DFT results

Task: estimate the DFT-HSE06 result for neutral Sb_i in Zr5Sb3 (space group #193) (48-atom supercell, Sb-rich conditions) (remark: doubtful: it includes the strain energy of another functional's geometry).
Answer: E_form -1.94 eV

Q: What does DFT-r2SCAN give for a neutral Cu vacancy in ZrNi4Cu (space group F-43m) (24-atom cell, from the pure elements)?
A: The E_form is 1.71 eV.

Task: estimate the DFT-r2SCAN result for neutral Vac_Na (site 2 of 2) in NaAuGe (space group #44) (24-atom supercell, elemental reference states).
Answer: E_form 1.83 eV

Q: What does r2SCAN+SOC give for neutral Vac_Se (site 1 of 3) in Hg3Se2Te (space group #25) (24-atom supercell, elemental reference states)?
A: The E_form is 1.83 eV.